| Crystal | Symmetry | System | Method | Remark | top zone-centre optical mode [cm-1] |
|---|---|---|---|---|---|
| Mo₃V₄ | R3̄m | - | PBEsol | without LO-TO splitting | 288 |
| ordered HfS₁.₅Te₀.₅ | P3m1 | - | r2SCAN+rVV10 | without LO-TO splitting | 319 |
| Nb₂Pd | P4/nmm | at 2 GPa | r²SCAN | without LO-TO splitting | 248 |
| ordered In₀.₇₅Al₀.₂₅As₀.₂₅Sb₀.₇₅ | P3m1 | on the lattice of Ga3AlAsSb3 | r²SCAN | without LO-TO splitting | 369 |